With MACE-MPA-0 (machine-learned potential), we obtain for BaSnZr2O6 (I-42m) an atomic volume of 14.8 Å³/atom.